DFT results

At the PBE+D3 level, Al3P2As (#44) (remark: doubtful: it includes the strain energy of another functional's geometry) shows a formation enthalpy of -0.6 eV per atom.
At the GGA-PBEsol level, Pb substituting for Al (next to 2 As and 2 P) in Ga3Al3P5As (P1) (1 in 6) shows a calculated widest DOS gap near the Fermi level EF of 0.387 eV and a calculated highest occupied to lowest unoccupied eigenvalue gap of 0.000 eV.
According to PBE+rVV10L, the neutral B interstitial in bcc W (32-atom cell) has a density of electronic states g(E) within roughly 0.4 eV on either side of the Fermi level of 0.489 states/eV per atom.
At the DFT-LDA level, a (110)-oriented ordered Cs0.25K0.75 surface (#123) (11.3 Å film) shows a calculated band gap of 0.0 eV.
At the GGA-PBE level, a (11-20)-oriented TiAl surface (#187) (5.7 Å film) (remark: doubtful: it includes the strain energy of another functional's geometry) shows a surface energy σ of 1.5 J m⁻².
At the GGA-PBEsol level, ordered In0.75Ga0.25Bi (#121) shows a formation enthalpy of 0.0 eV per atom.
According to PET-OMAD-S+D3(BJ) (machine-learned potential), a free-standing 2D crystal of WMo2S6 (#8) (2 layers) has a cleavage energy Ecl of 0.9 J m⁻².
According to GGA-PBE, a (110)-oriented zinc-blende GaN surface (9.6 Å film) has a VBM depth below vacuum of 5.8 eV. Experimentally, GaN (P63mc) has an ionisation energy of 7.5 eV (p-type; sum of electron affinity and band gap).
At the r2SCAN meta-GGA level, Ti6V3WSi6 (#149) (remark: doubtful: the average over energy may be far from the value at the Fermi level itself, and can even change the other way) shows a density of electronic states g(E) within roughly 0.4 eV on either side of the Fermi level of 0.626 states/eV per atom.
At the GGA-PBE level, a neutral missing Si atom in orthorhombic PtSi (#62) (under -2% of biaxial strain in the (001) plane, 32-atom cell) shows a density of electronic states g(E) within roughly 0.4 eV on either side of the Fermi level of 0.229 states/eV per atom.
At the GGA-PBEsol level, a (11-20)-oriented Ag2F surface (#164) (7.2 Å film) shows a density of electronic states g(E) within roughly 0.2 eV on either side of the Fermi level of 0.137 states/eV per atom.
According to GGA-PBEsol, a neutral Pd vacancy in Heusler LiPd2Ge (Fm-3m) (32-atom cell) has a density of electronic states g(E) within roughly 0.4 eV on either side of the Fermi level of 0.390 states/eV per atom.
At the r2SCAN meta-GGA level, a neutral As antisite on the In site (next to 4 Sb) in In2Al3As2Sb3 (#8) (30-atom cell, from the pure elements) shows a ΔEf of 1.4 eV.
At the GGA-PBE level, a (101)-oriented TlGaTe2 surface (#140) (10.5 Å film) shows a calculated Eg^dir of 0.933 eV.
According to r2SCAN meta-GGA, InGaAlSb2As (Pm) has an a-axis length of 7.526 angstrom, a length of lattice vector b of 4.330 angstrom and a lattice parameter c of 10.63 angstrom.
At the GGA-PBE level, Ge substituting for Ga (next to 4 Sb) in Ga3AsSb2 (#156) (1 in 12) shows a substitution energy of 0.8 eV.